DFT results

| crystal | symmetry | case | functional | remark | maximum zone-center phonon frequency (no LO-TO splitting) [cm⁻¹] |
|---|---|---|---|---|---|
| RhAg | Pm-3m | - | DFT (PBEsol) | without LO-TO splitting | 216 |
| SnHfGe2O8 | Cm | - | HSE03 | without LO-TO splitting | 815 |
| Cu2NiTa | P4/mmm | - | PET-OMat-S (machine-learned potential) | without LO-TO splitting | 239 |
| Al2GaZr | I4/mmm | external pressure of 20 GPa | rVV10 | without LO-TO splitting | 367 |
| SnCoLa3 | Pm-3m | under biaxial strain of -1.6% in the (111) plane | SevenNet-l3i5 (machine-learned potential) | without LO-TO splitting | 154 |
| Ru3ZrC | Pm-3m | - | MACE-MPA-0 (machine-learned potential) | without LO-TO splitting | 408 |
| Ag2Pt3 | P-3m1 | - | DFT (PBEsol) | without LO-TO splitting | 185 |
| Al2Ga2N3P | P3m1 | at the lattice parameters of In2Al2N3P | DFT (PBEsol) | without LO-TO splitting | 596 |
| AuScO2 | R-3m | - | DFT (PBEsol) | without LO-TO splitting | 664 |
| L12 MgAg3 | - | - | PET-OMAD-S (machine-learned potential) | without LO-TO splitting | 229 |
| CuPt4Ta3 | Pmmm | - | HISS | without LO-TO splitting | 197 |
| cadmium germanium phosphide chalcopyrite | - | under biaxial strain of -1% in the (110) plane | DFT (PBEsol) | without LO-TO splitting | 385 |
| marcasite-type ruthenium dinitride | - | external pressure of 9 GPa | PET-OMAD-S (machine-learned potential) | without LO-TO splitting | 1017 |
| ordered Mg0.5Cd0.5O | Pmmn | - | r2SCAN meta-GGA | without LO-TO splitting | 525 |
| AgCuS4O10 | P-1 | - | r2SCAN+D3(BJ) | doubtful: it relaxed to a cell whose proportions differ from the given one's by over 8%; without LO-TO splitting | 1128 |
| thallium(I) orthovanadate | Imm2 | +1.5% [100] uniaxial strain, lateral dimensions fixed | DFT (PBEsol) | without LO-TO splitting | 817 |
| Ca2SnO4 | P21/m | at 4 GPa | r2SCAN meta-GGA | without LO-TO splitting | 777 |
| ZnCo2V | P4/mmm | - | PET-OMat-S (machine-learned potential) | without LO-TO splitting | 274 |
| Co4Al3Sn | P4/mmm | on the lattice of Co4Al3Ge | MACE-MPA-0 (machine-learned potential) | without LO-TO splitting | 439 |
| antiperovskite PtMn3N | Pm-3m | - | BEEF-vdW | not the ground state; without LO-TO splitting | 535 |
| GaLiSSe | I2_12_12_1 | - | PBEsol+D3 | without LO-TO splitting | 417 |
| Ni2FeGe | Fm-3m | - | HSE06 hybrid DFT | without LO-TO splitting | 233 |
| Al2ScIn3Sb6 | Pmm2 | - | r2SCAN meta-GGA | without LO-TO splitting | 302 |
| Sc3CoPt2 | P4/mmm | - | SevenNet-0 (machine-learned potential) | without LO-TO splitting | 171 |